DFT results

## the aqueous equilibrium [BF(OH)2] + HF ⇌ [BF2(OH)(H2O)]
PBE0-D3(BJ)/SMD//B3LYP-D4 with no outer waters results
remark: not checked against measurements, and ωB97M-V/SMD's mean absolute error on binding constants is 8.1 log units
logarithmic equilibrium constant log K at 25 °C: 1.9

## [Hf(O$_{2}$)(OH)$_{4}$(H$_{2}$O)]2- + H$_{2}$O$_{2}$ = [Hf(HO$_{2}$)(O$_{2}$)(OH)$_{3}$(H$_{2}$O)]2- + H$_{2}$O (aqueous), ligand, in any protonation state: peroxide
ωB97M-V/SMD//B3LYP-D4 with 12 explicit outer waters plus a DLPNO-CCSD(T) correction found without them results
remark: not checked against measurements, and ωB97M-V/SMD's mean absolute error on binding constants is 1.8 log units
logarithmic equilibrium constant log K at 25 °C: 2.6

## binding of C$_{3}$H$_{4}$O$_{4}$ to [SiO$_{2}$(OH)$_{2}$]²⁻ in water to give [Si(C$_{3}$H$_{2}$O$_{4}$)(OH)$_{4}$]²⁻, ligand, in any protonation state: malonate
DLPNO-CCSD(T)/CBS//B3LYP-D4 plus ωB97M-V/SMD solvation with no outer waters results
remark: not checked against measurements, and ωB97M-V/SMD's mean absolute error on binding constants is 8.1 log units
logarithmic equilibrium constant log K at 25 °C: 20.0

## [Sb(HO$_{2}$)$_{2}$(OH)$_{4}$]⁻ + H$_{2}$O$_{2}$ = [Sb(HO$_{2}$)$_{3}$(OH)$_{3}$]⁻ + H$_{2}$O (aqueous), ligand, in any protonation state: peroxide
r2SCAN-D4/SMD//B3LYP-D4 with 12 explicit outer waters results
remark: not checked against measurements, and ωB97M-V/SMD's mean absolute error on binding constants is 1.8 log units
logarithmic equilibrium constant log K at 25 °C: -1.0

## the aqueous equilibrium [Hf(OH)6]²⁻ + C2H4O2 ⇌ [Hf(C2H3O2)(OH)5]²⁻ + H2O, ligand, in any protonation state: acetate
ωB97M-V/C-PCM//B3LYP-D4 with no outer waters results
remark: not checked against measurements, and ωB97M-V/SMD's mean absolute error on binding constants is 8.1 log units
logarithmic equilibrium constant log K at 25 °C: 5.9

## formation of [Ta(O$_{2}$)(OH)$_{3}$(H$_{2}$O)$_{2}$] and H$_{2}$O from [TaO(OH)$_{3}$(H$_{2}$O)$_{2}$] and H$_{2}$O$_{2}$ in aqueous solution, ligand, in any protonation state: peroxide
LC-ωPBE-D3(BJ)/SMD//B3LYP-D4 with no outer waters results
remark: not checked against measurements, and ωB97M-V/SMD's mean absolute error on binding constants is 8.1 log units
logarithmic equilibrium constant log K at 25 °C: 6.0

## the aqueous equilibrium [Si(C2H4NO2)(OH)5]²⁻ + C2H5NO2 ⇌ [Si(C2H4NO2)2(OH)4]²⁻ + H2O, ligand, in any protonation state: glycinate
ωB97M-V/C-PCM//B3LYP-D4 with no outer waters results
remark: not checked against measurements, and ωB97M-V/SMD's mean absolute error on binding constants is 8.1 log units
logarithmic equilibrium constant log K at 25 °C: 5.2

## the aqueous equilibrium [ZrF3(OH)(H2O)4] + HF ⇌ [ZrF4(H2O)4] + H2O
ωB97M-V/SMD//B3LYP-D4 with 12 explicit outer waters results
remark: not checked against measurements, and ωB97M-V/SMD's mean absolute error on binding constants is 1.8 log units
logarithmic equilibrium constant log K at 25 °C: 8.7
standard Gibbs free energy change for the reaction at 25 °C: -49.9 kJ mol⁻¹

## formation of [MoO$_{2}$F$_{2}$(H$_{2}$O)$_{2}$] and H$_{2}$O from [MoO$_{2}$F(OH)(H$_{2}$O)$_{2}$] and HF in aqueous solution
PBE0-D3(BJ)/SMD//B3LYP-D4 with 12 explicit outer waters results
remark: not checked against measurements, and ωB97M-V/SMD's mean absolute error on binding constants is 1.8 log units
logarithmic equilibrium constant log K at 25 °C: 0.5

## [Sn(OH)$_{4}$(H$_{2}$O)$_{2}$](aq) + NO$_{3}$⁻(aq) + H⁺(aq) ⇌ [Sn(NO$_{3}$)(OH)$_{3}$(H$_{2}$O)$_{2}$](aq) + H$_{2}$O, ligand, in any protonation state: nitrate
LC-ωPBE-D3(BJ)/SMD//B3LYP-D4 with no outer waters and a literature proton hydration energy results
remark: not checked against measurements, and ωB97M-V/SMD's mean absolute error on binding constants is 8.1 log units
logarithmic equilibrium constant log K at 25 °C: 1.8

## formation of [TiO(C$_{2}$H$_{3}$O$_{2}$)$_{2}$(H$_{2}$O)$_{2}$] and H$_{2}$O from [Ti(C$_{2}$H$_{3}$O$_{2}$)(OH)$_{3}$(H$_{2}$O)] and C$_{2}$H$_{4}$O$_{2}$ in aqueous solution, ligand, in any protonation state: acetate
LC-ωPBE-D3(BJ)/SMD//B3LYP-D4 with no outer waters results
remark: not checked against measurements, and ωB97M-V/SMD's mean absolute error on binding constants is 8.1 log units
logarithmic equilibrium constant log K at 25 °C: 2.2

## ligand exchange reaction [TiO(H$_{2}$O)$_{5}$]²⁺ + NH$_{2}$OH → [Ti(NH$_{2}$O)(OH)(H$_{2}$O)$_{4}$]²⁺ + H$_{2}$O in water, ligand, in any protonation state: hydroxylamine
LC-ωPBE-D3(BJ)/SMD//B3LYP-D4 with no outer waters results
remark: not checked against measurements, and ωB97M-V/SMD's mean absolute error on binding constants is 8.1 log units
logarithmic equilibrium constant log K at 25 °C: 7.9

## the aqueous equilibrium [WO2(H2PO4)(OH)(H2O)2] + H3PO4 ⇌ [WO(H2PO4)2(OH)2(H2O)] + H2O, ligand, in any protonation state: phosphate
ωB97M-V/C-PCM//B3LYP-D4 with no outer waters results
remark: not checked against measurements, and ωB97M-V/SMD's mean absolute error on binding constants is 8.1 log units
logarithmic equilibrium constant log K at 25 °C: 2.1

## the aqueous equilibrium [MoO3F2(H2O)]²⁻ + HF ⇌ [MoO2F3(OH)]²⁻ + H2O
PBE0-D3(BJ)/SMD//B3LYP-D4 with no outer waters results
remark: not checked against measurements, and ωB97M-V/SMD's mean absolute error on binding constants is 8.1 log units
logarithmic equilibrium constant log K at 25 °C: 6.8

## [SiO$_{2}$(OH)$_{2}$]2- + HF = [SiO$_{2}$F(OH)]2- + H$_{2}$O (aqueous)
r2SCAN-D4/SMD//B3LYP-D4 with 12 explicit outer waters results
remark: not checked against measurements, and ωB97M-V/SMD's mean absolute error on binding constants is 1.8 log units
logarithmic equilibrium constant log K at 25 °C: 3.6

## aqueous equilibrium [MoO3(OH)]⁻ + C3H6O3 ⇌ [MoO2(C3H4O3)(OH)(H2O)]⁻, ligand, in any protonation state: L-lactate
ωB97M-V/SMD//B3LYP-D4 with no outer waters results
remark: not checked against measurements, and ωB97M-V/SMD's mean absolute error on binding constants is 8.1 log units
logarithmic equilibrium constant log K at 25 °C: 1.7
standard Gibbs free energy change for the reaction at 25 °C: -9.6 kJ mol⁻¹

## [Hf(OH)$_{6}$]2- + H$_{3}$PO$_{4}$ = [Hf(HPO$_{4}$)(OH)$_{4}$(H$_{2}$O)]2- + H$_{2}$O (aqueous), ligand, in any protonation state: phosphate
ωB97M-V/SMD//B3LYP-D4 with no outer waters results
remark: not checked against measurements, and ωB97M-V/SMD's mean absolute error on binding constants is 8.1 log units
logarithmic equilibrium constant log K at 25 °C: 21.7
standard Gibbs free energy change for the reaction at 25 °C: -124.1 kJ mol⁻¹

## aqueous equilibrium [B(OH)4]⁻ + C4H6O6 ⇌ [B(C4H4O6)(OH)2]⁻ + 2 H2O, ligand, in any protonation state: L-tartrate
ωB97M-V/SMD//B3LYP-D4 with 12 explicit outer waters plus a DLPNO-CCSD(T) correction found without them results
remark: not checked against measurements, and ωB97M-V/SMD's mean absolute error on binding constants is 1.8 log units
logarithmic equilibrium constant log K at 25 °C: 8.3

## ligand exchange [AsCl(OH)$_{2}$] + Cl⁻ + H⁺ ⇌ [AsCl$_{2}$(OH)] + H$_{2}$O in water
ωB97M-V/SMD//B3LYP-D4 with 12 explicit outer waters plus a DLPNO-CCSD(T) correction found without them results
remark: not checked against measurements, and ωB97M-V/SMD's mean absolute error on binding constants is 1.8 log units
logarithmic equilibrium constant log K at 25 °C: -3.8

## aqueous equilibrium [ReO3(OH)(H2O)] + Cl⁻ + H⁺ ⇌ [ReO3Cl(H2O)2]
ωB97M-V/SMD//B3LYP-D4 with no outer waters and a literature proton hydration energy results
remark: not checked against measurements, and ωB97M-V/SMD's mean absolute error on binding constants is 8.1 log units
logarithmic equilibrium constant log K at 25 °C: -1.0
standard Gibbs free energy change for the reaction at 25 °C: 5.5 kJ mol⁻¹

## formation of [TaF$_{2}$(OH)$_{3}$(H$_{2}$O)] and H$_{2}$O from [TaF(OH)$_{4}$(H$_{2}$O)] and HF in aqueous solution
ωB97M-V/SMD//B3LYP-D4 with 12 explicit outer waters results
remark: not checked against measurements, and ωB97M-V/SMD's mean absolute error on binding constants is 1.8 log units
logarithmic equilibrium constant log K at 25 °C: 5.5
standard Gibbs free energy change for the reaction at 25 °C: -31.3 kJ mol⁻¹

## the aqueous equilibrium [TiO(H2O)5]²⁺ + C6H6O2 ⇌ [Ti(C6H5O2)(OH)(H2O)4]²⁺ + H2O, ligand, in any protonation state: catecholate
LC-ωPBE-D3(BJ)/SMD//B3LYP-D4 with no outer waters results
remark: not checked against measurements, and ωB97M-V/SMD's mean absolute error on binding constants is 8.1 log units
logarithmic equilibrium constant log K at 25 °C: -4.1

## [Ge(OH)$_{5}$]⁻ + C$_{2}$H$_{5}$NO$_{2}$ = [Ge(C$_{2}$H$_{4}$NO$_{2}$)(OH)$_{4}$]⁻ + H$_{2}$O (aqueous), ligand, in any protonation state: glycinate
r2SCAN-D4/SMD//B3LYP-D4 with 12 explicit outer waters results
remark: not checked against measurements, and ωB97M-V/SMD's mean absolute error on binding constants is 1.8 log units
logarithmic equilibrium constant log K at 25 °C: 4.6

## the aqueous equilibrium [MoO3(OH)]⁻ + C2H4O3 ⇌ [MoO2(C2H2O3)(OH)(H2O)]⁻, ligand, in any protonation state: glycolate
ωB97M-V/C-PCM//B3LYP-D4 with no outer waters results
remark: not checked against measurements, and ωB97M-V/SMD's mean absolute error on binding constants is 8.1 log units
logarithmic equilibrium constant log K at 25 °C: 3.7

## [TeO(OH)$_{5}$]⁻ + H$_{2}$O$_{2}$ = [TeO(HO$_{2}$)(OH)$_{4}$]⁻ + H$_{2}$O (aqueous), ligand, in any protonation state: peroxide
ωB97M-V/SMD//B3LYP-D4 with no outer waters results
remark: not checked against measurements, and ωB97M-V/SMD's mean absolute error on binding constants is 8.1 log units
logarithmic equilibrium constant log K at 25 °C: -0.6
standard Gibbs free energy change for the reaction at 25 °C: 3.4 kJ mol⁻¹

## the aqueous equilibrium [MoO3(C2O4)]²⁻ + C2H2O4 ⇌ [MoO2(C2O4)2]²⁻ + H2O, ligand, in any protonation state: oxalate
PBE0-D3(BJ)/SMD//B3LYP-D4 with no outer waters results
remark: not checked against measurements, and ωB97M-V/SMD's mean absolute error on binding constants is 8.1 log units
logarithmic equilibrium constant log K at 25 °C: 8.5

## uptake of one C$_{5}$H$_{2}$F$_{6}$O$_{2}$ molecule by [Ti(OH)$_{4}$(H$_{2}$O)$_{2}$](aq) to produce [Ti(C$_{5}$HF$_{6}$O$_{2}$)(OH)$_{3}$(H$_{2}$O)](aq) with loss of 2 H$_{2}$O, ligand, in any protonation state: hexafluoroacetylacetonate
ωB97M-V/SMD//B3LYP-D4 with no outer waters results
remark: not checked against measurements, and ωB97M-V/SMD's mean absolute error on binding constants is 8.1 log units
logarithmic equilibrium constant log K at 25 °C: 11.2
standard Gibbs free energy change for the reaction at 25 °C: -63.9 kJ mol⁻¹

## ligand-exchange equilibrium [TiO(H$_{2}$O)$_{5}$]²⁺ + C$_{6}$H$_{8}$O$_{7}$ ⇌ [Ti(C$_{6}$H$_{7}$O$_{7}$)(OH)(H$_{2}$O)$_{3}$]²⁺ + 2 H$_{2}$O in water, ligand, in any protonation state: citrate
r2SCAN-D4/SMD//B3LYP-D4 with 12 explicit outer waters results
remark: not checked against measurements, and ωB97M-V/SMD's mean absolute error on binding constants is 1.8 log units
logarithmic equilibrium constant log K at 25 °C: 3.1

## the aqueous equilibrium [TaCl(OH)4(H2O)] + Cl⁻ + H⁺ ⇌ [TaCl2(OH)3(H2O)] + H2O
ωB97M-V/SMD//B3LYP-D4 with 12 explicit outer waters plus a DLPNO-CCSD(T) correction found without them results
remark: not checked against measurements, and ωB97M-V/SMD's mean absolute error on binding constants is 1.8 log units
logarithmic equilibrium constant log K at 25 °C: -2.5

## aqueous equilibrium [SiO(OH)3]⁻ + HF ⇌ [SiF(OH)4]⁻
PBE0-D3(BJ)/SMD//B3LYP-D4 with 12 explicit outer waters results
remark: not checked against measurements, and ωB97M-V/SMD's mean absolute error on binding constants is 1.8 log units
logarithmic equilibrium constant log K at 25 °C: -0.1

## formation of [Sb(C$_{6}$H$_{4}$O$_{2}$)(OH)(H$_{2}$O)] and H$_{2}$O from [Sb(OH)$_{3}$] and C$_{6}$H$_{6}$O$_{2}$ in aqueous solution, ligand, in any protonation state: catecholate
ωB97M-V/C-PCM//B3LYP-D4 with no outer waters results
remark: not checked against measurements, and ωB97M-V/SMD's mean absolute error on binding constants is 8.1 log units
logarithmic equilibrium constant log K at 25 °C: 2.0

## [WO$_{2}$F$_{3}$(OH)]2- + HF = [WO$_{2}$F$_{4}$]2- + H$_{2}$O (aqueous)
PBE0-D3(BJ)/SMD//B3LYP-D4 with 12 explicit outer waters results
remark: not checked against measurements, and ωB97M-V/SMD's mean absolute error on binding constants is 1.8 log units
logarithmic equilibrium constant log K at 25 °C: 3.6